Co₂ZnGe₂ [Pmma] by DFT (r2SCAN) -> Fermi-level DOS projected onto Co 3d orbitals (per eV per Co atom) 0.53, Fermi-level DOS projected onto Zn 3d orbitals (per eV per Zn atom) 0.009, Fermi-level DOS projected onto Ge 4s orbitals (per eV per Ge atom) 0.026, Fermi-level DOS projected onto Ge 4p orbitals (per eV per Ge atom) 0.20
Ca4Ir3 [C2/c] by DFT (r2SCAN) -> Fermi-level DOS projected onto Ca 3d orbitals (per eV per Ca atom) 0.20, Fermi-level DOS projected onto Ir 5d orbitals (per eV per Ir atom) 0.62
TiNb₂Pd [P4mm] by DFT (r2SCAN) -> Fermi-level DOS projected onto Ti 3d orbitals (per eV per Ti atom) 0.85, Fermi-level DOS projected onto Nb 4d orbitals (per eV per Nb atom) 0.79, Fermi-level DOS projected onto Pd 4d orbitals (per eV per Pd atom) 0.27
Zr₅TaGe₄ [P4/m] by DFT (r2SCAN) -> Fermi-level DOS projected onto Zr 4d orbitals (per eV per Zr atom) 0.82, Fermi-level DOS projected onto Ta 5d orbitals (per eV per Ta atom) 0.92, Fermi-level DOS projected onto Ge 4s orbitals (per eV per Ge atom) 0.006, Fermi-level DOS projected onto Ge 4p orbitals (per eV per Ge atom) 0.091
YAgAu [Cmcm] by DFT (r2SCAN) -> Fermi-level DOS projected onto Y 4d orbitals (per eV per Y atom) 0.60, Fermi-level DOS projected onto Ag 4d orbitals (per eV per Ag atom) 0.022, Fermi-level DOS projected onto Au 5d orbitals (per eV per Au atom) 0.033
Y₂Hf₄Al₃C₃ [C2/c] by DFT (r2SCAN) -> Fermi-level DOS projected onto Y 4d orbitals (per eV per Y atom) 0.45, Fermi-level DOS projected onto Hf 5d orbitals (per eV per Hf atom) 0.49, Fermi-level DOS projected onto Al 3p orbitals (per eV per Al atom) 0.17, Fermi-level DOS projected onto C 2p orbitals (per eV per C atom) 0.076
BaSrCa₂Pt [P4/mmm] by DFT (r2SCAN) -> Fermi-level DOS projected onto Ba 5d orbitals (per eV per Ba atom) 1.04, Fermi-level DOS projected onto Sr 4d orbitals (per eV per Sr atom) 0.56, Fermi-level DOS projected onto Ca 3d orbitals (per eV per Ca atom) 0.36, Fermi-level DOS projected onto Pt 5d orbitals (per eV per Pt atom) 0.070
La₂Y₃Au₄ [P2₁/c] by DFT (r2SCAN) -> Fermi-level DOS projected onto La 5d orbitals (per eV per La atom) 1.46, Fermi-level DOS projected onto La 4f orbitals (per eV per La atom) 0.15, Fermi-level DOS projected onto Y 4d orbitals (per eV per Y atom) 1.11, Fermi-level DOS projected onto Au 5d orbitals (per eV per Au atom) 0.069
Y₃Si₂ [Immm] by DFT (r2SCAN) -> Fermi-level DOS projected onto Y 4d orbitals (per eV per Y atom) 0.81, Fermi-level DOS projected onto Si 3p orbitals (per eV per Si atom) 0.13
Pd₄InSe₈ [F4̄3m] by DFT (r2SCAN) -> Fermi-level DOS projected onto Pd 4d orbitals (per eV per Pd atom) 0.69, Fermi-level DOS projected onto In 5s orbitals (per eV per In atom) 0.070, Fermi-level DOS projected onto In 5p orbitals (per eV per In atom) 0.31, Fermi-level DOS projected onto Se 4p orbitals (per eV per Se atom) 0.64
Hf2Nb4In3C3 [C2/c] by DFT (r2SCAN) -> Fermi-level DOS projected onto Hf 5d orbitals (per eV per Hf atom) 0.35, Fermi-level DOS projected onto Nb 4d orbitals (per eV per Nb atom) 0.60, Fermi-level DOS projected onto In 5s orbitals (per eV per In atom) 0.010, Fermi-level DOS projected onto In 5p orbitals (per eV per In atom) 0.14, Fermi-level DOS projected onto C 2p orbitals (per eV per C atom) 0.061
Ca2Ge2Si [C2/m] by DFT (r2SCAN) -> Fermi-level DOS projected onto Ca 3d orbitals (per eV per Ca atom) 0.15, Fermi-level DOS projected onto Ge 4s orbitals (per eV per Ge atom) 0.026, Fermi-level DOS projected onto Ge 4p orbitals (per eV per Ge atom) 0.21, Fermi-level DOS projected onto Si 3p orbitals (per eV per Si atom) 0.19